DFT results

Within PBEsol+DMFT, a Cl_S center in FeRh2S4 (I41/amd) (site fraction 1/16) is found to have a largest paramagnetic-state d-shell local moment at long times of 1.598 μ_B and a largest instantaneous d-shell moment m_inst of 2.303 μ_B.
Within HSE06+D3, InSe (indium monoselenide) (R-3m) is found to have a cell volume per atom of 30.3 Å³/atom.
Within PET-OMat-S (machine-learned potential), ZrTiMo2C4 (C2/m) is found to have a cell volume per atom of 10.9 Å³/atom.
Within AM05, the Pt4Au5(1 1 0) surface (I4/mmm) (film 18.1 angstroms in thickness) is found to have an E_vac − EF of 5.61 eV.
Within PBEsol+DMFT, the CoSnF6(10-10) surface (R-3) (film 4.5 angstroms in thickness) is found to have a calculated bandgap energy of 2.73 eV.
Within BEEF-vdW, an Ag_Pt center in Hf5Co2Pt (Fmmm) (site fraction 1/4) is found to have a mean density of states in a window of roughly ±0.4 eV centred on EF of 0.989 states/eV per atom.
Within WC, a V_Al (q = 0) center (site 2 of 6) in Ru3NiAl6 (Amm2) (supercell size: 30 atoms, reference: pure elements) (remark: doubtful: it includes the strain energy of another functional's geometry) is found to have an E_form of 2.28 eV.
Within HSE06, Zr2Ge (P-62m) (remark: doubtful: it includes the strain energy of another functional's geometry) is found to have a formation enthalpy of -0.82 eV atom⁻¹.
An As_Sn center (site 3 of 3) in AuCuSn2 (P-1) (site fraction 1/12) was studied in vdW-DF-cx, where its mean density of states in a window of roughly ±0.4 eV centred on EF equals 0.371 states/eV per atom.
Nb5W2Mo5 (C2/m) was studied in HISS, where its mean density of states in a window of roughly ±0.4 eV centred on EF equals 0.499 states/eV per atom.
the HfMoO4(1 1 0) surface (I41/amd) (film 3.5 angstroms in thickness) was studied in r2SCAN, where its magnetic moment per atom equals 0.33 μ_B/atom.
the BaCaSi(0 1 0) surface (Pnma) (film 12.5 angstroms in thickness) was studied in HSE06, where its calculated minimum direct band gap equals 0.647 eV.